Experimentally, BaBiO3 (orthorhombic) has a density of 7.88 g/cm³. We ran HSE06 hybrid DFT on monoclinic BaBiO3 (C2/m) and found that its calculated minimum direct band gap is 2.02 eV and its theoretical density is 7.97 g/cc. When Rb2KSiHS3 (Cm) is calculated with DFT-LDA, the calculated minimum direct band gap is 3.32 eV. We ran HSE06 hybrid DFT on SCl4 (Cmmm) and found that its calculated minimum direct band gap is 1.38 eV. We ran r2SCAN meta-GGA on CsAlO2 (Fd-3m) and found that its calculated minimum direct band gap is 5.33 eV. When Ba2CdWO6 (C2/m) is calculated with HSE06 hybrid DFT, the calculated minimum direct band gap is 4.84 eV, the theoretical density is 7.61 g/cc and the energy relative to competing phases is -29 meV/atom. We ran r2SCAN meta-GGA on LaTiNbO6 (Pna2_1) and found that its calculated minimum direct band gap is 3.37 eV. We ran r2SCAN+D4 on Pt3P2S8 (P-3m1) and found that its calculated minimum direct band gap is 2.17 eV. When Ga2TeSe4 (I4/m) is calculated with HSE06 hybrid DFT, the calculated minimum direct band gap is 2.49 eV. When K2BrClF2 (Cm) is calculated with HSE06 hybrid DFT, the calculated minimum direct band gap is 4.43 eV. When Cu3Sn4Te2I7 (P3m1) is calculated with HSE06+D3, the calculated minimum direct band gap is 0.79 eV, the theoretical density is 5.86 g/cc and the energy relative to competing phases is 64 meV/atom. When Cs3SbTe4 (I-43m) is calculated with HSE06 hybrid DFT, the calculated minimum direct band gap is 1.54 eV. We ran HSE06 hybrid DFT on TlPt2Se3 (P-3m1) and found that its calculated minimum direct band gap is 0.86 eV. We ran HSE06 hybrid DFT on orthorhombic Sr2Ge (Pnma) and found that its calculated minimum direct band gap is 0.79 eV. As measured, PbS (Fm-3m) has a smallest direct gap of 0.41 eV (rocksalt, 300 K) and a band gap of 0.42 eV (NaCl type). When galena (PbS) (Fm-3m) is calculated with HSE06 hybrid DFT, the calculated minimum direct band gap is 0.80 eV and the calculated energy gap including spin-orbit interaction is 0.30 eV. We ran r2SCAN+rVV10 on Cs3AuI2 (I4/mmm) and found that its calculated minimum direct band gap is 3.09 eV. When Pr4O5Se (Cm) is calculated with HSE06 hybrid DFT (remark: 4f levels left out), the calculated minimum direct band gap is 4.52 eV. When LiAlS2 (Pmc2_1) is calculated with HSE06 hybrid DFT, the calculated minimum direct band gap is 4.42 eV. When AgGaTeSe (Pna21) is calculated with r2SCAN+rVV10, the calculated minimum direct band gap is 0.97 eV. We ran HSE06 hybrid DFT on RbCdSb (P4/nmm) and found that its calculated minimum direct band gap is 0.19 eV. When cubic CsHgCl3 is calculated with HSE06 hybrid DFT, the calculated minimum direct band gap is 2.02 eV. When P3N5 (Imm2) is measured, the density is 3.65 g/cm³ (γ). We ran HSE06 hybrid DFT on γ-P3N5 (Imm2) and found that its calculated minimum direct band gap is 4.84 eV, its theoretical density is 3.61 g/cc and its energy relative to competing phases is 95 meV/atom. When LiBeSb (F-43m) is calculated with HSE06 hybrid DFT, the calculated minimum direct band gap is 2.61 eV and the theoretical density is 4.56 g/cc. When Cu3Sn4Se2I7 (P3m1) is calculated with HSE06+D3, the calculated minimum direct band gap is 0.74 eV, the theoretical density is 5.83 g/cc and the energy relative to competing phases is 43 meV/atom. When ZnH2 (I-42d) is calculated with HSE06 hybrid DFT, the calculated minimum direct band gap is 5.69 eV. We ran HSE06 hybrid DFT on K2Ta2WO9 (P3) and found that its calculated minimum direct band gap is 3.96 eV. We ran HSE06 hybrid DFT on Li2Be3Te4 (P-4m2) and found that its calculated minimum direct band gap is 2.34 eV. When KICl4 (I4/mcm) is calculated with HSE06 hybrid DFT, the calculated minimum direct band gap is 3.43 eV. We ran HSE06 hybrid DFT on Ba3TiS5 (Pnma) and found that its calculated minimum direct band gap is 2.73 eV. We ran HSE06 hybrid DFT on RbBeSb (C2/m) and found that its calculated minimum direct band gap is 1.42 eV, its theoretical density is 3.77 g/cc and its energy relative to competing phases is 29 meV/atom. When CaB2N2H10 (C2) is calculated with HSE06 hybrid DFT, the calculated minimum direct band gap is 5.81 eV. When RbIO4 (I41/a) is calculated with r2SCAN meta-GGA, the calculated minimum direct band gap is 3.36 eV. When Li3LaBi2 (P-3m1) is calculated with HSE06 hybrid DFT, the calculated minimum direct band gap is 1.09 eV.